formula	case	method	remark	result
a-InGaZnO4 model prepared by cooling at 3 K/ps	O atom (bonded to 1 In, 1 Ga and 2 Zn; 2.93 Å from the defect) at interstitial H (charge -1; as H on metal; nearest metals Zn at 1.7 Å, In at 1.8 Å, In at 2.8 Å, Ga at 3.3 Å and Zn at 3.5 Å)	r2SCAN	such values missed their lab check; a learned potential made the glass; usually not the lowest form at this charge	oxygen-17 quadrupolar coupling C_Q -2.60 MHz; η (EFG) 0.83
formation of AlCl(OH)2(H2O) and Al(OH)3(H2O) from HCl and Al(OH)2(OAl(OH)2(H2O))(H2O) in aqueous solution	1 M in pure H2O, no dissociation, no explicit solvent waters	r2SCAN-D4/SMD//B3LYP-D4	checked against only a few measurements	Gibbs free energy of reaction at 25 °C 5.1 kJ mol⁻¹
gaseous InCl(OtBu)	name: (tert-butoxo)chloroindium	ωB97M-V//ωB97X-D3(BJ)	not checked against measurements	vertical ionization energy 8.38 eV; electron affinity (vertical) 2.31 eV; electron affinity (adiabatic) 2.99 eV; vertical electron detachment energy of the anion 3.53 eV
gas-phase reaction CH3NHCH2CH2N(CH3)CH3 → CH3N(CH3)CH2CH2NCH2 + H2	-	ωB97M-V//PBE0-D3(BJ)	this method missed its lab check on main-group barriers	activation enthalpy ΔH‡ at 298 K, one step 292.0 kJ mol⁻¹
aqueous oxidation of the Si-Si bond of Si(SiH3)F2-SiH3 (a cluster model of silicon) by H2O2 with H3O⁺	stepwise oxidation by 1 molar preassociated etchant with 3 added explicit waters	ωB97M-V/SMD//B3LYP-D4	this method missed its lab check; the change with temperature is unreliable	Gibbs free energy barrier at 80 °C (largest rise from the reactants or any preceding minimum) 93.9 kJ mol⁻¹; log10 of the Eyring rate constant per bond (s⁻¹) at 80 °C and 1 M preassociated etchant -1.0
a-HfO2 slab with 6.7 surface OH per nm²	reaction [CH3O3S]* + HfCl4 → Cl* + [CH3O3S]HfCl3* at a full inhibitor layer of methanesulfonic acid (bound by MeSO3H + OH* → CH3SO3* + H2O; 4.2 per nm²), less one molecule per cell,, A = 1.19 nm², P = 10 Pa	transition-state theory on HSE06-D3(BJ)//r2SCAN+rVV10	not checked against measurements; one patch of a glass that a learned potential made; other bonds change too; the reference layer relaxed to a lower form; with estimated vibrations	log10 k_fwd (k_fwd in s⁻¹, adsorbed reactant) at 250 °C 5.4
adlayer of dmap on Ni-terminated δ-Ni2Si(100) (axes b < a < c)	1.05 nm² cell, dmap: 1-dimethylamino-2-propoxide	r2SCAN+rVV10//rev-vdW-DF2	not checked against measurements	E_form per adsorbate (average), coverage 1.0 nm⁻², gas-phase references CH4, H2O, NH3 and H2 2.81 eV; E_form per adsorbate (average), coverage 1.9 nm⁻², gas-phase references CH4, H2O, NH3 and H2 3.11 eV; E_form per adsorbate (average), coverage 2.9 nm⁻², gas-phase references CH4, H2O, NH3 and H2 3.43 eV; E_form per adsorbate (average), coverage 3.8 nm⁻², gas-phase references CH4, H2O, NH3 and H2 4.02 eV
amorphous gallium-zinc oxide (5:1 Ga:Zn)	O atom (neighbours Ga at 1.89 Å (which has 4 O), Ga at 1.94 Å (4 O), Zn at 2.01 Å (4 O); 2.6 Å from the defect) at an O vacancy holding one H (charge 0; as H on metal; the missing O was bonded to 3 Ga; nearest metals Ga at 1.6 Å, Ga at 1.7 Å, Ga at 1.9 Å, Zn at 3.2 Å and Ga at 3.3 Å)	LAK on r2SCAN geometries	not checked against measurements; a learned potential made the glass; this form is never the stable one in HSE06	¹⁷O a_iso -193 MHz; smallest-magnitude principal value of the ¹⁷O hyperfine tensor -177 MHz; intermediate-magnitude principal value of the ¹⁷O hyperfine tensor -177 MHz; ¹⁷O hyperfine principal value (largest in magnitude) -225 MHz
fluorosilicate glass (SiOF) with 7% F (modelled as Si36F8O68)	reaction Si-F + HF → Si-F + HF of one molecule with one Si-F bond, at one 1.58 Å bond picked as typical, with the attacked Si bonded to F at 1.58, O at 1.60, O at 1.61 and O at 1.61 Å, and the leaving F to 1 Si	PBE0-D3(BJ) on r2SCAN+rVV10 geometries	barely checked against measurements; the glass is a bond-switching model; probably about 0.2 eV too low, to judge by coupled cluster on molecules	transition-state energy relative to the gas-phase molecule and pristine glass 1.29 eV; barrier to reaction from the molecule's energetically most favourable state beside the bond 1.61 eV
beta-silicon nitride	Ta interstitial (Ta_i), charge 0, spin 1/2, about S6 symmetry, nucleus: Si with 4 N at 1.72 to 1.74 Å, 4.55 Å from the atom with the most spin, mean of 6 alike	HSE06	the isotropic part lacks core polarization	Si-29 contact hyperfine constant 0.70 MHz; axial spin-dipolar term b of the ²⁹Si A-tensor (A∥ = a_iso + 2b) -0.18 MHz
reaction Rh(CH3CH(CH2)CH3)F3* → Rh(CH3CH(CH2)CH3)F2* + F* on Al/Rh-terminated RhAl(110)	-	harmonic transition-state theory on optB88-vdW//rev-vdW-DF2	the same calculation in rev-vdW-DF2 missed its lab check on barriers	200 °C forward rate constant, log10(k/s⁻¹) 9.8; 300 °C forward rate constant, log10(k/s⁻¹) 10.4; 400 °C forward rate constant, log10(k/s⁻¹) 10.9; log10 of the backward rate constant in site⁻¹ s⁻¹ at 300 °C and unit coverages 9.3
methyl-functionalized amorphous SiO2 (model of SiOCH) with 2.8 Si-CH3/nm² and 1.4 OH/nm²	reaction C2H3O2* + H2 → AcOH + H* at a full inhibitor layer of acetic acid (bound by AcOH + OH* → C2H3O2* + H2O; 0.7 per nm²), A = 1.45 nm², P = 10 Pa	transition-state theory on HSE06-D3(BJ)//r2SCAN+rVV10	r2SCAN+rVV10 missed its lab check on layers' densities and losses; one patch of a glass that a learned potential made; the slab may have a lower form	log₁₀ of the net reaction rate per surface site (s⁻¹) at 150 °C, side reactions ignored -15.0; log₁₀ of the net reaction rate per surface site (s⁻¹) at 250 °C, side reactions ignored -11.7; log₁₀ of the net reaction rate per surface site (s⁻¹) at 350 °C, side reactions ignored -9.5; log₁₀ of the net reaction rate per surface site (s⁻¹) at 450 °C, side reactions ignored -7.9